First-principles data

formula; space group; method; shear modulus [GPa]; elastic modulus [GPa]
Zn16S15F; I-43m, cubic; r2SCAN meta-GGA; 32; 84